First-principles data

Task: estimate the TPSS result for SnZrPb₂O₆ (I4mm) (remark: doubtful: it includes the strain energy of another functional's geometry).
Answer: formation energy per atom -2.06 eV/atom

Q: What does DFT (PBE) give for YScLa₂O₆ (P2₁/c) (remark: doubtful: it includes the strain energy of another functional's geometry)?
A: The formation energy per atom is -3.51 eV/atom.

Task: estimate the rSCAN result for ordered Sn₀.₁₂₅Si₀.₈₇₅ (R3m) (remark: doubtful: it includes the strain energy of another functional's geometry).
Answer: formation energy per atom 0.09 eV/atom

Q: What does DFT (PBEsol) give for Mn3Ni3AsP2 (P-6)?
A: The formation energy per atom is -0.52 eV/atom.

Q: What does DFT (PBE) give for CoPdSi₄ (R3̄m)?
A: The formation energy per atom is -0.33 eV/atom.

Q: What does PBE+D3(BJ) give for InB3N3As (Pmm2)?
A: The formation energy per atom is -0.16 eV/atom.

Q: What does PET-OMat-S (machine-learned potential) give for Ga₈FeLu₂ (P4/mmm)?
A: The formation energy per atom is -0.41 eV/atom.

Q: What does DFT (PBE) give for BiAuCs₂I₆ (P4/mmm)?
A: The formation energy per atom is -0.92 eV/atom.

Task: estimate the DFT (PBEsol) result for ordered In₀.₅Al₀.₅N (P3m1) (remark: doubtful: it includes the strain energy of another functional's geometry).
Answer: formation energy per atom -0.62 eV/atom

Task: estimate the DFT (PBE) result for NiTaSi (F4̄3m).
Answer: formation energy per atom -0.33 eV/atom

Q: What does DFT (r2SCAN) give for In₄AuNi₆Pd (Pmm2) (remark: doubtful: it includes the strain energy of another functional's geometry)?
A: The formation energy per atom is -0.05 eV/atom.

Task: estimate the PET-OMat-S (machine-learned potential) result for CoFe₆ (C2/m).
Answer: formation energy per atom -0.01 eV/atom